Computed values

formula, space group, case, method, remark, result
CoCuP4, P-1, -, LDA, -, cell volume per atom 13.9 Å^3/atom
LaGe2, P6/mmm, -, LDA, -, cell volume per atom 22.7 Å^3/atom
ZrSeTe, -, "nanosheet, bilayer, 180° twist, Se on top of Te", PBEsol, -, density of electronic states g(E) within roughly 0.2 eV on either side of the Fermi level 0.248 states/eV per atom
Pb2Cd2Se2TeS, Pm, "superlattice, 1/1 stacking", PBEsol, doubtful: the gap is so narrow that the bands may be crossed or inverted, calculated band gap 0.14 eV
Ni2MnFe, P-6m2, 1 + 1 superlattice, r2SCAN, -, net spin moment 1.81 μB/atom
ScNbO4, Cmmm, -, PBE, -, directional harmonic mean hole mass ⟨1/mh*⟩⁻¹ 2.159 m0
InGaSTe, -, nanosheet, r²SCAN+D3(BJ)-ATM, -, E_form -0.53 eV/atom
BaAuBi, P63/mmc, -, PET-OMAD-S (machine-learned potential), -, isotropic shear modulus μ (Hill approximation) 22.66 GPa; aggregate Young's modulus Y (VRH) 57.47 GPa; C11 99.05 GPa; C12 44.20 GPa; C13 22.41 GPa; C33 41.60 GPa